| formula | system | theory | remark | quadrupole coupling C_Q of ⁶⁷Zn [MHz] |
|---|---|---|---|---|
| amorphous-phase InGaZnO₄ | Zn atom (bonded to 4 O; 3.97 Å from the defect) at an O vacancy holding one H (charge +1; as H on metal; the missing O was bonded to 1 In, 1 Ga and 2 Zn; nearest metals Ga at 2.0 Å, Zn at 2.2 Å, Zn at 2.4 Å, In at 3.0 Å and Ga at 3.1 Å) | LAK on r2SCAN geometries | such values missed their lab check; a learned potential made the glass; the sign means little, as η is near 1 | 18.7 |